First-principles data

## Zr-Ru-Al compound ZrRu5Al4 (P4/mmm, no. 123)
r2SCAN results
volume: 14.1 Å3/atom

## Hf3MnAl3Ge2 (hafnium manganese aluminum germanide) (P-62m, no. 189)
r2SCAN results
Al quadrupolar coupling constant CQ (absolute value): 10.2 MHz
highest pure quadrupole resonance frequency of aluminum: 3.07 MHz
main component Vzz of the EFG tensor at Ge: -3.61 ×10²¹ V/m²
Ge quadrupolar asymmetry parameter ηQ: 0.00
Ge quadrupolar coupling constant CQ (absolute value): 17.1 MHz
highest pure quadrupole resonance frequency of germanium: 2.85 MHz

## BaCu2P2Se6 (P-1)
r2SCAN+rVV10 results
incompressibility: 29 GPa

## C14H18Cl2CrN2 (P-1, no. 2)
HSE06 results
computed band gap: 3.88 eV

## La3Rh4Sn13 (Pm-3n)
r2SCAN results
dip position in the reflection spectrum: 430 nm
reflectance at the local minimum of the reflection spectrum: 53 %

## RuOBr2 (Immm, no. 71)
r2SCAN+rVV10 results
formation enthalpy: -0.71 eV atom⁻¹

## Bi2OF4 (C2/c, no. 15)
r2SCAN shifted to the HSE06 gap + spin-orbit coupling results
real part of the refractive index for E ∥ b at 589 nm: 2.03
refractive index for 589 nm light polarised at an angle of 3° to the a-axis: 2.03
refractive index n for 589 nm light polarised almost normal to the a–b plane: 2.08

## C2H2BrN3 (Pbca, no. 61)
r2SCAN+rVV10 shifted to the HSE06 gap results
direct optical absorption onset E_onset at 1 μm⁻¹: 5.94 eV
computed optical absorption onset relative to Eg: 0.04 eV
direct optical absorption onset E_onset at 10 μm⁻¹: 6.14 eV
direct absorption coefficient at 589 nm: 0.00 per μm
η_max of an ideal 0.5 μm thick solar cell (direct transitions only): 0.0 %